{"compound": "Ru(CH3NC(CH2)NCH3)(Me-amd)(CO)2 adsorbed on Ru(10-11)", "system": "Me-amd: N,N'-dimethylacetamidinate", "method": "RPBE//rev-vdW-DF2", "remark": "the same calculation in rev-vdW-DF2 missed its lab check", "formation energy (against Ru(s), CH4(g), NH3(g), H2O(g) and H2(g)) [eV]": 14.37}
{"compound": "oxygen interstitial in melt-quenched amorphous InGaZnO4 (270 K/ps)", "system": "at a site where it rests at charge 0 as a peroxide ion, with O bonded to Ga at 1.98 Å, Ga at 2.12 Å, and O bonded to In at 2.09 Å, In at 2.22 Å, Fermi level at the conduction band minimum, against ½O2", "method": "r²SCAN", "remark": "a learned potential made the glass; not checked against measurements, and a related check on crystals missed; a single hole may be bound too weakly; one site in one model; a lower form of another sort isn't counted; the holes would rather be in the valence band", "formation energy (charge -1) [eV]": -0.11}